First-principles data

Zr₂CH [P3m1] was studied in DFT-r2SCAN, where its lowest Γ-point optical vibrational wavenumber equals 168 cm^-1 and its frequency of the highest optical mode at q = 0 neglecting LO–TO splitting equals 1276 cm^-1. I₂Li₄Te [R3̄m] was studied in r²SCAN+rVV10, where its lowest Γ-point optical vibrational wavenumber equals 37 cm^-1 and its max. Gamma-point phonon frequency (incl. LO/TO splitting) equals 353 cm^-1. Within r²SCAN+D4, CuKrI [P4/nmm] is found to have a lowest Γ-point optical vibrational wavenumber of -28 cm^-1 and a max. Gamma-point phonon frequency (incl. LO/TO splitting) of 162 cm^-1. Cl₃O₂Pb₂Tl [C2/m] was studied in r²SCAN+rVV10, where its lowest Γ-point optical vibrational wavenumber equals 48 cm^-1 and its max. Gamma-point phonon frequency (incl. LO/TO splitting) equals 614 cm^-1. Within r²SCAN+rVV10, CaI₃Tl [Pnma] is found to have a lowest Γ-point optical vibrational wavenumber of 13 cm^-1 and a max. Gamma-point phonon frequency (incl. LO/TO splitting) of 220 cm^-1. Se₄SiSr₂ [P2₁] was studied in r²SCAN+rVV10, where its lowest Γ-point optical vibrational wavenumber equals 51 cm^-1 and its max. Gamma-point phonon frequency (incl. LO/TO splitting) equals 456 cm^-1.